DFT results

| compound | space group | system | functional | result |
|---|---|---|---|---|
| V2Ru3Zn | P4/mmm | - | HSE06 hybrid DFT | near-Fermi-level density of states (DOS, window half-width ≈ 0.2 eV) 0.379 states/eV per atom; Hill shear modulus 129.5 GPa; polycrystalline Young's modulus (Hill) 329.9 GPa; elastic modulus C11 436.0 GPa; elastic modulus C12 176.1 GPa; elastic modulus C13 153.6 GPa |
| Ti2GaS | R3m | - | DFT (PBEsol) | near-Fermi-level density of states (DOS, window half-width ≈ 0.2 eV) 0.752 states/eV per atom; mean Fermi speed 2.587 10⁵ m/s; Hill shear modulus 63.23 GPa; polycrystalline Young's modulus (Hill) 161.7 GPa; elastic modulus C11 186.3 GPa; elastic modulus C12 72.57 GPa |
| SrLa | P-6m2 | on the lattice of CaLa | r2SCAN meta-GGA | near-Fermi-level density of states (DOS, window half-width ≈ 0.2 eV) 1.577 states/eV per atom; mean Fermi speed 2.498 10⁵ m/s; direction-averaged ωp 2.934 eV; Drude ħω_p (ab-plane component) 2.763 eV; intraband plasma frequency ωp (E ∥ c) 3.248 eV; ρ × λ (directional average) 17.09 10⁻¹⁶ Ω m² |
| Mn2CoZn | P4mm | +1.5% biaxial strain in the (100) plane | rev-vdW-DF2 | near-Fermi-level density of states (DOS, window half-width ≈ 0.2 eV) 1.155 states/eV per atom; mean Fermi speed 1.624 10⁵ m/s; spin polarization P close to the Fermi level 7.68 %; largest atomic spin magnetic moment 3.269 μB |
| BaAuIn | P-6m2 | - | SG4 | near-Fermi-level density of states (DOS, window half-width ≈ 0.2 eV) 0.628 states/eV per atom; mean Fermi speed 5.511 10⁵ m/s; direction-averaged ωp 4.605 eV; Drude ħω_p (ab-plane component) 4.759 eV; intraband plasma frequency ωp (E ∥ c) 4.279 eV; ρ × λ (directional average) 15.88 10⁻¹⁶ Ω m² |
| RuAl5 | P4/mmm | - | r2SCAN meta-GGA | near-Fermi-level density of states (DOS, window half-width ≈ 0.2 eV) 0.273 states/eV per atom; direction-averaged ωp 6.375 eV; Drude ħω_p (ab-plane component) 6.888 eV; intraband plasma frequency ωp (E ∥ c) 5.197 eV; ρ × λ (directional average) 12.43 10⁻¹⁶ Ω m²; (ρλ)_ab 11.10 10⁻¹⁶ Ω m² |
| Ag2LaCu | F-43m | - | DFT-LDA | near-Fermi-level density of states (DOS, window half-width ≈ 0.2 eV) 0.593 states/eV per atom; mean Fermi speed 4.612 10⁵ m/s |
| NiCo2SiGe | P-6m2 | - | MS-B86bl | near-Fermi-level density of states (DOS, window half-width ≈ 0.2 eV) 0.866 states/eV per atom |